Calculated properties

Formula, Symmetry, System, Method, Remark, Result
S2 W1, No. 194, +0.75% uniaxial strain along [1-100], PET-OMat-S+D3(BJ) (machine-learned potential), -, total energy per atom referenced to zero strain 0.652 meV atom⁻¹; uniaxial stress (tension positive) 1.595 GPa
Cl16 Ga4 Hg11 P4, No. 12, +1% uniaxial strain along [001], PET-OMAD-S (machine-learned potential), -, total energy per atom referenced to zero strain 0.153 meV atom⁻¹; uniaxial stress (tension positive) 0.143 GPa
ZrPtSe3Te, -, "sheet, +2% biaxial strain in its plane", PBEsol, -, total energy per atom referenced to zero strain 6.073 meV atom⁻¹; average in-plane stress (tensile positive) 1.364 N/m
Al5 As2 P3, No. 160, "+4.5% biaxial strain in the (0001) plane, other dimensions held", PET-MAD-S 1.6 (machine-learned potential), -, total energy per atom referenced to zero strain 46.42 meV atom⁻¹; half-trace of the in-plane stress tensor (compression negative) 7.031 GPa
Ge2STe, Cm, "+2.4% uniaxial strain along [100], other dimensions held", PBEsol, -, total energy per atom referenced to zero strain 2.342 meV atom⁻¹; uniaxial stress (tension positive) 1.408 GPa
BiTe, P-3m1, +0.8% biaxial strain in the (0001) plane, GFN1-xTB (tight binding), -, total energy per atom referenced to zero strain 0.594 meV atom⁻¹; half-trace of the in-plane stress tensor (compression negative) 0.384 GPa
Cd2 S6 Se1 Te1 Zn6, No. 6, +3% biaxial strain in the (100) plane, Stillinger-Weber (force field), -, total energy per atom referenced to zero strain 17.57 meV atom⁻¹; half-trace of the in-plane stress tensor (compression negative) 3.991 GPa
Ge1 Si1, No. 25, -1.5% biaxial strain in the (001) plane, r2SCAN, -, total energy per atom referenced to zero strain 5.038 meV atom⁻¹; half-trace of the in-plane stress tensor (compression negative) -2.569 GPa
Al2 N5 Sc3, No. 71, +0.5% biaxial strain in the (001) plane, PET-OMat-S (machine-learned potential), -, total energy per atom referenced to zero strain 0.775 meV atom⁻¹; half-trace of the in-plane stress tensor (compression negative) 2.377 GPa
Au2 Co1 Cu1, No. 12, +1% biaxial strain in the (100) plane, EAM (force field), -, total energy per atom referenced to zero strain 2.103 meV atom⁻¹; half-trace of the in-plane stress tensor (compression negative) 2.288 GPa
coesite (SiO2), -, +2.25% biaxial strain in the (001) plane, PBEsol, -, total energy per atom referenced to zero strain 6.515 meV atom⁻¹; half-trace of the in-plane stress tensor (compression negative) 4.314 GPa
Ba1 Ga1 La1 O4, No. 107, +3% uniaxial strain along [001], MACE-MPA-0+D3(BJ) (machine-learned potential), -, total energy per atom referenced to zero strain 2.591 meV atom⁻¹; uniaxial stress (tension positive) 0.774 GPa
Ba2 O6 Ti1 Zr1, No. 225, +2% uniaxial strain along [001], rigid-ion Morse (force field), -, total energy per atom referenced to zero strain 2.901 meV atom⁻¹; uniaxial stress (tension positive) 3.291 GPa
C2 Si9 Sn1, No. 8, -3% uniaxial strain along [010], LDA, doubtful, total energy per atom referenced to zero strain 7.590 meV atom⁻¹
tetragonal BiOCl, -, +4.5% uniaxial strain along [110], MACE-MPA-0+D3(BJ) (machine-learned potential), -, total energy per atom referenced to zero strain 14.54 meV atom⁻¹; uniaxial stress (tension positive) 5.497 GPa
InGa3Sb4, Pmm2, +3.6% shear strain between [001] and [100], PBE+D3, -, total energy per atom referenced to zero strain 4.110 meV atom⁻¹; σ_shear 1.203 GPa
CoCuTe4, P21/c, +1.5% biaxial strain in the (001) plane, PET-OMAD-S (machine-learned potential), -, total energy per atom referenced to zero strain 3.757 meV atom⁻¹; half-trace of the in-plane stress tensor (compression negative) 1.812 GPa
Al1 Ga2 In3 N6, No. 156, +3% uniaxial strain along [11-20], PET-OMat-S (machine-learned potential), -, total energy per atom referenced to zero strain 7.071 meV atom⁻¹; uniaxial stress (tension positive) 5.412 GPa
Br1 Cs1 F2 Tl1, No. 44, +2% uniaxial strain along [001], PBE, -, total energy per atom referenced to zero strain 0.643 meV atom⁻¹; uniaxial stress (tension positive) 0.353 GPa
In1 N2 Sc1, No. 33, -2.4% uniaxial strain along [100], PBEsol, -, total energy per atom referenced to zero strain 3.108 meV atom⁻¹; uniaxial stress (tension positive) -2.729 GPa
CuZr, Cm, +2% biaxial strain in the (010) plane, PET-OMAD-S (machine-learned potential), -, total energy per atom referenced to zero strain 5.349 meV atom⁻¹; half-trace of the in-plane stress tensor (compression negative) 2.489 GPa
anatase HfO2, -, -3% biaxial strain in the (001) plane, PET-OMAD-S (machine-learned potential), -, total energy per atom referenced to zero strain 21.78 meV atom⁻¹; half-trace of the in-plane stress tensor (compression negative) -8.517 GPa
Bi4 Ge1 Se8 Sn1, -, "free-standing 2D crystal, +2.4% biaxial strain in its plane", PBEsol, -, total energy per atom referenced to zero strain 7.884 meV atom⁻¹; average in-plane stress (tensile positive) 2.534 N/m
Bi2 Ge1 Te4, -, "free-standing 2D crystal, +2% biaxial strain in its plane", PBE, -, total energy per atom referenced to zero strain 5.114 meV atom⁻¹; average in-plane stress (tensile positive) 1.797 N/m
RbAlO2, Fd-3m, "+2.4% biaxial strain in the (001) plane, other dimensions held", PET-OMAD-S (machine-learned potential), -, total energy per atom referenced to zero strain 10.97 meV atom⁻¹; half-trace of the in-plane stress tensor (compression negative) 4.257 GPa
Al4 As2 P1 Sb1, No. 6, -3% biaxial strain in the (001) plane, GFN1-xTB (tight binding), -, total energy per atom referenced to zero strain 16.63 meV atom⁻¹; half-trace of the in-plane stress tensor (compression negative) -4.162 GPa
Al3 As2 Sb1, No. 156, -1% biaxial strain in the (0001) plane, SevenNet-0+D3(BJ) (machine-learned potential), -, total energy per atom referenced to zero strain 1.788 meV atom⁻¹; half-trace of the in-plane stress tensor (compression negative) -1.179 GPa
antifluorite Li2O, -, +2.4% biaxial strain in the (110) plane, rigid-ion Morse (force field), -, total energy per atom referenced to zero strain 6.275 meV atom⁻¹; half-trace of the in-plane stress tensor (compression negative) 4.950 GPa
Ni1 Si2, No. 225, "+3% biaxial strain in the (110) plane, other dimensions held", GFN1-xTB (tight binding), -, total energy per atom referenced to zero strain 15.86 meV atom⁻¹; half-trace of the in-plane stress tensor (compression negative) 5.079 GPa
Al2 Ga1 In1 O6, No. 8, -0.5% uniaxial strain along [100], PBE, -, total energy per atom referenced to zero strain 0.107 meV atom⁻¹; uniaxial stress (tension positive) -0.436 GPa
Cd3 S1 Te2, No. 119, -1% biaxial strain in the (100) plane, PET-OMAD-S (machine-learned potential), -, total energy per atom referenced to zero strain 1.311 meV atom⁻¹; half-trace of the in-plane stress tensor (compression negative) -0.695 GPa
In2 Ni3 Pd1, No. 187, -1.5% biaxial strain in the (0001) plane, PET-OMat-S (machine-learned potential), -, total energy per atom referenced to zero strain 6.089 meV atom⁻¹; half-trace of the in-plane stress tensor (compression negative) -4.048 GPa